Formula & Theory & ΔE$_g$ (smallest vertical gap minus band gap, HSE06 with SOC) [eV] & E$_g$(HSE06) − E$_g$(HSE06+SOC) [eV] \\
\hline
pyroxene-type BiGaO$_3$ & HSE06 with spin-orbit coupling & 0.07 & 0.19 \\